When the reaction [C3H8N]* + HfCp(NMe2)3 → NMe2* + [C3H8N]Hf(C5H5)(NMe2)2* (HfCp(NMe2)3 = (cyclopentadienyl)tris(dimethylamido)hafnium) at a full inhibitor layer of trimethylamine (bound by NMe3 → C3H8N* + ½ H2; 3.2 per nm²) on clean (0001) surface of ruthenium (at a gas pressure of 10 Pa, in a 1.57 nm² simulation cell) is calculated with transition-state theory on optB88-vdW//r²SCAN+rVV10 (remark: not checked against measurements; an unconfirmed saddle; the product can fall back, so it assumes a further step that takes 1 s; with estimated vibrations), the lg(r_net / s⁻¹) per site, competing pathways excluded, T = 150 °C is -24.6, the lg(r_net / s⁻¹) per site, competing pathways excluded, T = 250 °C is -23.9 and the lg(r_net / s⁻¹) per site, competing pathways excluded, T = 350 °C is -23.3.
We ran transition-state theory on rev-vdW-DF2//r²SCAN+rVV10 on the reaction O-H* + MoCl5 → O-MoCl4* + HCl at a full inhibitor layer of trimethoxy(propyl)silane (bound by Si(nPr)(OMe)3 + H* → SiC5H13O2* + CH4O; 2.8 per nm²), less one molecule per cell, on OH-terminated amorphous SiO2 (4.1 OH nm⁻²) (at a gas pressure of 10 Pa, in a 1.45 nm² simulation cell) (remark: not checked against measurements; one patch of a glass that a learned potential made; the slab has a lower form; with estimated vibrations) and found that its lg(r_net / s⁻¹) per site, competing pathways excluded, T = 250 °C is -1.8, its lg(r_net / s⁻¹) per site, competing pathways excluded, T = 400 °C is -1.6 and its lg(r_net / s⁻¹) per site, competing pathways excluded, T = 550 °C is -1.5.
We ran transition-state theory on rev-vdW-DF2//r²SCAN+rVV10 on the reaction [C5HF6O2]* + RuO4 → [C5HF6O2]O2RuO2* at a full inhibitor layer of hexafluoroacetylacetone (enol) (bound by Hhfac + NH2* → C5HO2F6* + NH3; 1.7 per nm²) on a-Si3N4 with an areal density of 4.3 per nm² for NH2 and 4.3 per nm² for NH (at a gas pressure of 10 Pa, in a 1.16 nm² simulation cell) (remark: not checked against measurements; its edge-sharing tetrahedra may be unusually reactive; its electronic state is in doubt; one patch of a glass that a learned potential made; the product can fall back, so it assumes a further step that takes 1 s; the slab has a lower form; with estimated vibrations) and found that its lg(r_net / s⁻¹) per site, competing pathways excluded, T = 150 °C is -3.5, its lg(r_net / s⁻¹) per site, competing pathways excluded, T = 250 °C is -5.3 and its lg(r_net / s⁻¹) per site, competing pathways excluded, T = 350 °C is -6.5.
When the reaction O-H* + WF6 → O-WF5* + HF at a full inhibitor layer of acetic acid (bound by AcOH + OH* → C2H3O2* + H2O; 5.4 per nm²), less one molecule per cell, on OH-terminated amorphous Al2O3 (7.2 OH nm⁻²) (at a gas pressure of 10 Pa, in a 1.11 nm² simulation cell) is calculated with transition-state theory on ωB97M-V//r²SCAN+rVV10 (remark: not checked against measurements; one patch of a glass that a learned potential made; the reference layer relaxed to a lower form; the slab has a lower form; with estimated vibrations), the lg(r_net / s⁻¹) per site, competing pathways excluded, T = 250 °C is -12.8, the lg(r_net / s⁻¹) per site, competing pathways excluded, T = 400 °C is -10.1 and the lg(r_net / s⁻¹) per site, competing pathways excluded, T = 550 °C is -8.3.
We ran transition-state theory on optB88-vdW//r²SCAN+rVV10 on the reaction [C5H9O2]* + Hf(NMe2)4 → NMe2* + [C5H9O2]Hf(NMe2)3* (Hf(NMe2)4 = tetrakis(dimethylamido)hafnium) at a full inhibitor layer of pivalic acid (bound by tBuCOOH + OH* → C5H9O2* + H2O; 3.3 per nm²), less one molecule per cell, on amorphous HfO2 with 6.7 OH per nm² (1.19 nm² cell, gas at 10 Pa) (remark: not checked against measurements; from a constrained structure, not a true saddle; in the adsorbed product the ligand only bridges to the surface; one patch of a glass that a learned potential made; the product can fall back, so it assumes a further step that takes 1 s; with estimated vibrations) and found that its lg(r_net / s⁻¹) per site, competing pathways excluded, T = 150 °C is -14.0, its lg(r_net / s⁻¹) per site, competing pathways excluded, T = 250 °C is -15.1 and its lg(r_net / s⁻¹) per site, competing pathways excluded, T = 350 °C is -16.0.
When the reaction SiMe2(C2H4CF3)(NMe2) → SiMe2(C2H4CF3)* + NMe2* (SiMe2(C2H4CF3)(NMe2) = (dimethylamino)dimethyl(3,3,3-trifluoropropyl)silane) on clean (110) surface of tungsten (at a gas pressure of 10 Pa, in a 1.13 nm² simulation cell) is calculated with transition-state theory on optB88-vdW//r²SCAN+rVV10 (remark: r2SCAN+rVV10 missed its lab check on sticking probabilities; a lower path may exist; crowded by its periodic images; the product can fall back, so it assumes a further step that takes 1 s; with estimated vibrations), the lg(r_net / s⁻¹) per site, competing pathways excluded, T = 150 °C is 1.5, the lg(r_net / s⁻¹) per site, competing pathways excluded, T = 250 °C is 0.4, the lg(r_net / s⁻¹) per site, competing pathways excluded, T = 350 °C is -0.8 and the lg(r_net / s⁻¹) per site, competing pathways excluded, T = 450 °C is -2.8.
When the reaction Ru(tmm)(CO)3 → C7H5O3Ru* + H* (by C-H scission; Ru(tmm)(CO)3 = tricarbonyl(trimethylenemethane)ruthenium) at a full inhibitor layer of pyridine (bound by pyridine → C5H4N* + ½ H2; 4.6 per nm²), less one molecule per cell, on bare Mo(110) (1.54 nm² cell, gas at 10 Pa) is calculated with transition-state theory on r²SCAN+rVV10 (remark: not checked against measurements; assumes that the H is carried off; the inhibitors move aside, over an unknown barrier; with estimated vibrations), the lg(r_net / s⁻¹) per site, competing pathways excluded, T = 150 °C is -8.0, the lg(r_net / s⁻¹) per site, competing pathways excluded, T = 250 °C is -7.0 and the lg(r_net / s⁻¹) per site, competing pathways excluded, T = 350 °C is -6.4.